1. LaHgO2Cl (P21/m): r²SCAN Hg quadrupolar coupling constant CQ (absolute value) 610 MHz, highest NQR transition frequency for Hg 306 MHz
2. AlAuSc2 (No. 123): r²SCAN Au quadrupolar coupling constant CQ (absolute value) 10.0 MHz, highest NQR transition frequency for Au 5.01 MHz